Computed values

interstitial O at the Σ9 (221)[1-10] symmetric tilt grain boundary in fluorite CoSi2, one solute atom per 1.27 nm²; r2SCAN (remark: not checked against measurements); Rice-Wang change in the work of separation per solute atom (negative if embrittling) (solute at its most stable site on either fracture surface) -1.66 eV; change in the work of separation per area (solute at its most stable site on either fracture surface) -0.21 J/m²; free-surface segregation energy from an interstitial site in bulk CoSi2 (negative if bound) (solute at its most stable site on either fracture surface) -2.83 eV
indium gallium oxide (amorphous, 1 In per 5 Ga), O atom (neighbours Ga at 1.86 Å (which has 4 O), Ga at 1.90 Å (5 O), Ga at 1.90 Å (5 O)), defect-free, quenched sample 6; r2SCAN ΔSCF (remark: not checked against measurements; a learned potential made the glass); core-level O 1s binding-energy shift (relative to its element's mean in the defect-free film) 0.05 eV
aqueous Si-O hydrolysis of low-k OSG (cluster model Si(CH3)3-OH), 3 further explicit waters, in pure water, direct path with no adduct; ωB97M-V/C-PCM//B3LYP-D4 (remark: this method missed its lab check; the change with temperature is unreliable); log10 of the Eyring rate per bond in s⁻¹ (80 °C, in pure water) -12.5; log10 of the Eyring rate per bond in s⁻¹ (160 °C, in pure water) -9.4
the reaction HBr* → Br* + H* on Al-terminated D023-ZrAl3(110); harmonic transition-state theory on RPBE//rev-vdW-DF2; log10 of the forward rate constant in s⁻¹ (200 °C) 12.0; log10 of the forward rate constant in s⁻¹ (300 °C) 12.1; log10 of the forward rate constant in s⁻¹ (400 °C) 12.1; log10 of the backward rate constant in s⁻¹ (300 °C, per site at unit coverages) -2.8; log10 of the reaction probability per collision from the gas (300 °C) -2.4
gas-phase dissociative electron attachment e⁻ + Sc(NMe2)2(OH) → Sc(NMe2)(OH) + NMe2⁻; CCSD(T)//ωB97X-D3(BJ) (remark: not checked against measurements); thermochemical threshold energy at 0 K 3.36 eV
TiN in Fm-3m, (7 11 9) surface, unreconstructed, vicinal to N-ended (111), second lowest-energy edge termination in PBEsol at midway chemical potentials, whose least coordinated atom is N with 2 neighbours, stoichiometric; r2SCAN+rVV10 on rescaled PBEsol geometries (remark: not checked against measurements; a single point with large forces left, so relaxing it would change the energy; may include a rearrangement that the flat terrace's cell can't make); surface energy (chemical potentials midway between the pure elements' limits) 3.73 J/m2
initially bare Rh(100), after adsorbing 7.0 F per nm², reaction 1/2 F2(g) → F(surface), 1.15 nm² cell; rev-vdW-DF2//r2SCAN+rVV10 (remark: r2SCAN+rVV10 missed its lab check); mean reaction energy (from zero up to this coverage) -2.80 eV; mean reaction energy (from 3.5 per nm² up to this coverage) -2.77 eV
clean (-111) face of ZrO2 in the monoclinic phase, F atom (in F4W; bonded to W; one of 2 alike) of the adsorbed product of the step WF5* → WF4* + F* (earlier: WF6 dissociates at its bond to F), coverage 0.75 per nm²; HSE06 ΔSCF on r2SCAN+rVV10 geometries (remark: not checked against measurements; the product may have lower forms); core-level F 1s binding-energy shift (relative to F bonded to W in gaseous WF6) -2.79 eV
amorphous In-Ga-Zn oxide (In:Ga:Zn = 2:1:3), Zn atom (bonded to 4 O; 2.64 Å from the defect) at an O vacancy holding one H (charge -1; as H on metal; the missing O was bonded to 3 In and 1 Zn; nearest metals In at 2.0 Å, In at 2.1 Å, Zn at 2.4 Å, Zn at 3.2 Å and Zn at 3.2 Å); r2SCAN (remark: such values missed their lab check; a learned potential made the glass; it may ionize in a larger cell; metals trap two of the electrons, and in HSE06 such forms are almost never as stable as charge +1; includes a lasting rearrangement of the glass); quadrupole coupling C_Q of ⁶⁷Zn 19.3 MHz; field-gradient asymmetry η 0.65
interstitial hydrogen in amorphous indium gallium zinc oxide (In:Ga:Zn = 5:1:6), 162-atom sample no. 6, Fermi level at the conduction band minimum, against ½H2; HSE06 (relaxed in HSE06) (remark: a learned potential made the glass; the activation energy is too high, to judge by measurements); lowest formation energy plus long-range migration barrier (charge +1) 0.00 eV
adsorbate-free Ru (0001) facet, C atom (bonded to O and 2 C, and to Ru of the surface; one of 2 alike) of intact adsorbed 2,2,6,6-tetramethyl-3,5-heptanedione (enol), coverage 0.63 per nm²; r2SCAN ΔSCF on r2SCAN+rVV10 geometries (remark: not checked against measurements); core-level C 1s binding-energy shift (relative to C bonded to O and 2 C in gaseous Hthd, a mean over 2 such atoms, after adding the adsorbate-free surface's work function) -2.26 eV; initial-state part of the C 1s shift (relative to C bonded to O and 2 C in gaseous Hthd, a mean over 2 such atoms, after adding the adsorbate-free surface's work function) 0.77 eV; final-state (screening) part of the C 1s shift (relative to C bonded to O and 2 C in gaseous Hthd, a mean over 2 such atoms, after adding the adsorbate-free surface's work function) -3.03 eV
zinc-blende GeSi, Fe substitutional on Si (FeSi), ordered model, charge -2, 4 unpaired electrons; HSE06 (partly with r2SCAN force constants) + T-matrix (remark: not checked against measurements; leaves out scattering by the defect's spin or reorientation; the real, disordered material conducts heat much less well); lowest resonant phonon-scattering frequency (sharp or broad, from the scattering phase shifts) 2.0 THz
freestanding (001)-oriented HfO2 thin film 2 cation layers thick, cut from the ferroelectric orthorhombic Pca2_1 phase, polar axis c, with 2 H2O taken up on each face per 26 Å² cell; r2SCAN+rVV10 (remark: not checked against measurements; it may have no barrier to the lower form; sensitive to the arrangement of H; only metastable); vacuum level at the polarization's positive face minus that at its negative face -0.39 eV
the third transition state in the aqueous oxidation of the Si-Si bond of Si(OH)3-Si(SiH3)2GeH3 (a cluster model of SiGe) by peracetic acid, 3 further explicit waters, etchant at 1 mol/L, multistep oxidation; at this point: Si-O forms, Si-Si breaks, O-O breaks and H transfer; ωB97M-V/SMD//B3LYP-D4; Si-Si Wiberg bond order (bond to the leaving group) 0.67; intrinsic atomic orbital charge on the central Si 1.62 e; intrinsic atomic orbital charge on the leaving Si -0.18 e
initially unpassivated niobium (110) surface with fluorine adsorbed to an areal density of 13.0 atoms/nm², reaction HF(g) → F(surface) + 1/2 H2(g), 0.92 nm² cell; r2SCAN+rVV10 (remark: this method missed its lab check); mean reaction energy (from zero up to this coverage) -2.33 eV
the gas-phase dissociative ionization e⁻ + GeMe3(O2CH) → GeMe2(O2CH)⁺ + CH3 + 2 e⁻; CCSD(T)//ωB97X-D3(BJ) (remark: not checked against measurements); thermochemical threshold energy at 0 K 9.58 eV
dissociation of adsorbed Mo(CH2CHCHCH2)3 into adsorbed Mo(CH2CHCHCH2)2(CH2CHCCH2) and H on CO-precovered Mo(110) (9.1 CO per nm²), 1.75 nm² cell; rev-vdW-DF2; C-H distance in the transition state (breaking bond) 1.67 Å; magnitude of the transition state's imaginary frequency (rigid slab) 877 cm-1; net Bader charge on the adsorbate in the transition state -0.82 e; zero-point correction to the forward barrier -0.36 eV
ceria (CeO2), Rh substitutional on Ce (RhCe); r2SCAN with HSE06 band edges (remark: a charge may not be stable; a further charge may be stable); highest stable charge 7 e
a shorted capacitor of polar (Pca21) Hf0.5Zr0.5O2 (001) between Pd(110) electrodes, 8 cation planes thick, ordered alloy, fcc Pd strained to fit the film, abrupt single-domain model, polarization counted from cubic fluorite, polarized from bottom to top, with one O moved from the film's outermost layer into the electrode at the top interface, one per 79 Å², neutral cell; PBEsol with a finer k-mesh on r2SCAN+rVV10 geometries (remark: the same calculation in r2SCAN+rVV10 missed its lab check; an electrode reconstructed; the defect may be spread over several sites); energy to move that O into the electrode 3.41 eV
reaction MoI4* + H* → MoI3* + HI* on Si-terminated tetragonal MoSi2(112) precovered with 7.3 H per nm², 1.24 nm² cell; r2SCAN+rVV10//rev-vdW-DF2 (remark: the same calculation in rev-vdW-DF2 missed its lab check on clean surfaces' barriers; the surface itself rearranges; the layer rearranges into a higher form than its reference, and a lower one may exist; it may split as it lands; only an estimate, as no saddle converged); activation barrier from the separately adsorbed reactants 2.14 eV
pristine p(2×2)-reconstructed Ge(100) with buckled dimers, C atom (in C2H5; bonded to 3 H and C; one of 2 alike) of the adsorbed product of the step ZnEt* → Zn* + Et* (earlier: ZnEt2 dissociates at its bond to Et), coverage 0.78 per nm²; PBEsol ΔSCF on r2SCAN+rVV10 geometries (remark: not checked against measurements; the product may have lower forms); core-level C 1s binding-energy shift (relative to C bonded to 3 H and C in gaseous ZnEt2) -0.98 eV
B in an interstitial site at the commensurate IrAl(110)/low-quartz SiO2(0001) interface with O termination on the SiO2 side, one solute atom per 1.27 nm², matched at 10:6 surface cells, rotated by 0°, SiO2 strained by 1.4% and -0.6%; PBEsol (remark: not checked against measurements; an idealized interface, with no sites tried inside the SiO2; the partner has distorted); segregation energy from an interstitial site in bulk IrAl (negative if bound) (most stable site) -5.51 eV
isolated In atom on suspended defect-free single-layer 2H-MoS2, strained 6% biaxially in tension; RPBE on r2SCAN+rVV10 geometries (remark: not checked against measurements); barrier to pass through the sheet from where it lands 3.93 eV
amorphous In-Ga-Zn oxide (In:Ga:Zn = 5:1:3), O atom (bonded to 1 In, 1 Ga and 1 Zn; 2.73 Å from the defect) at interstitial H (charge -1; as a hydroxyl; nearest metals Ga at 2.3 Å, Zn at 2.4 Å, In at 2.7 Å, Zn at 2.8 Å and In at 2.9 Å); r2SCAN (remark: such values missed their lab check; a learned potential made the glass; it may ionize in a larger cell; metals trap two of the electrons, and in HSE06 such forms are almost never as stable as charge +1; includes a lasting rearrangement of the glass); quadrupole coupling C_Q of ¹⁷O 5.43 MHz; field-gradient asymmetry η 0.23
second intermediate species formed as H3PO4 splits the silicon–oxygen bond of SiF3-OSi(OH)3 (a cluster mimicking SiO2) in aqueous solution, 2 further explicit waters, etchant at 1 mol/L, associative path; at this point: adduct; ωB97M-V/SMD//B3LYP-D4; Si-O Wiberg bond order (bond to the leaving group) 0.56; intrinsic atomic orbital charge on the central Si 1.97 e; intrinsic atomic orbital charge on the leaving O -1.04 e
the reaction Rh(CH2CHCH2)(CO)2* → Rh(CH2CCH2)(CO)2* + H* on Si-terminated MnP-type RhSi(011) (axes b < a < c) precovered with 7.6 Cl per nm², 1.58 nm² cell; rev-vdW-DF2 (remark: the layer rearranges into a higher form than its reference, and a lower one may exist; the barrier may be too low, as DFT didn't follow the whole path); C-H distance in the transition state (breaking bond) 1.44 Å; magnitude of the transition state's imaginary frequency (rigid slab) 807 cm-1; net Bader charge on the adsorbate in the transition state -0.74 e; zero-point correction to the forward barrier -0.21 eV
(110) surface of zinc-blende ZnS with a H2S coverage of one per top Zn, one third of it dissociated into SH and H, etch step *Zn + *SH + HCl(g) + H2O(g) → *Zn-Cl + H2O(g) + H2S(g) (HCl turning SH into H2S, with H2O as the proton's relay), 1.22 nm² cell; RPBE//r2SCAN+rVV10 (remark: not checked against measurements; the reference surface relaxed to a lower form); activation barrier (from the adsorbed state) 0.46 eV; transition-state energy (relative to the separated reactants) 0.33 eV; reverse barrier (from an intermediate) 0.16 eV
wurtzite GaN in P63mc, Al on Ga's site next to Ca on Ga's site, charge -1, atom: Ca with 4 N at 2.22 to 2.24 Å, part of the defect; HSE06 ΔSCF on r2SCAN geometries (remark: such values missed their lab check, which had only other elements); core-level Ca 2p binding-energy shift (relative to Ca on Ga's site at charge -1) 0.03 eV
amorphous In-Ga-Zn oxide (In:Ga:Zn = 2:3:1), O atom (bonded to 2 In and 1 Ga; to 1 In, 1 Ga and 1 Zn without the defect; 2.42 Å from the defect) at an O vacancy (charge +2; the missing O was bonded to 3 In; nearest metals In at 2.2 Å, In at 2.4 Å, In at 2.7 Å, Ga at 2.8 Å and Zn at 3.3 Å); r2SCAN (remark: such values missed their lab check; a learned potential made the glass); quadrupole coupling C_Q of ¹⁷O 6.19 MHz; field-gradient asymmetry η 0.20
indium gallium oxide (amorphous, 3 In per 1 Ga), In atom (bonded to 6 O at 2.14 to 2.23 Å), defect-free, quenched sample 5; r2SCAN with semicore states (remark: such values missed their lab check, which had only other elements; a learned potential made the glass; the sign means little, as η is near 1); quadrupole coupling C_Q of ¹¹⁵In -57 MHz
indium zinc oxide (amorphous, 1 In per 2 Zn), H atom (of a hydroxyl; nearest O at 1.000 and 1.74 Å; its O has Zn at 1.92 Å (which has 4 O), Zn at 2.04 Å (4 O), In at 2.35 Å (6 O)) at interstitial H (charge -1; as a hydroxyl; nearest metals Zn at 2.3 Å, Zn at 2.4 Å, In at 2.8 Å, Zn at 3.0 Å and In at 3.0 Å); LAK on r2SCAN geometries (remark: such values missed their lab check, which had only other elements; a learned potential made the glass; it may ionize in a larger cell; metals trap two of the electrons, and in HSE06 such forms are almost never as stable as charge +1); quadrupole coupling C_Q of ²H 0.193 MHz; field-gradient asymmetry η 0.07
NH2/NH-terminated β-Si3N4(0001) (6.0 NH2 nm⁻², 6.0 NH nm⁻²), band of the twist of NH2 bonded to Hf and Si (mixed with the wag of NH2 bonded to Hf and Si; the higher in wavenumber of 2 such; one mode per cell) at the reacting site before the step N-HfCl(NH2)2* + NH3 → N-Hf(NH2)3* + HCl (earlier: HfCl4 binds at N-H and loses Cl as HCl, then NH3 replaces the grafted group's Cl with NH2, releasing HCl (twice)), 1.5 nm² cell; r2SCAN+rVV10 (remark: such values missed their lab check in r2SCAN+rVV10); harmonic wavenumber 1066 cm-1